formula & space group & method & result \\
\hline
InGa2B2P5 & No. 119 & DFT (PBEsol) & unit-cell edge length a 3.579 angstrom; unit cell dimension c 26.85 angstrom; density ρ 4.159 g/cm³; mean nearest-neighbour distance 2.180 angstrom; shortest interatomic distance d_min 2.069 angstrom \\
GaAlNP & P3m1 & DFT (PBEsol) & unit-cell edge length a 3.457 angstrom; unit cell dimension c 5.808 angstrom \\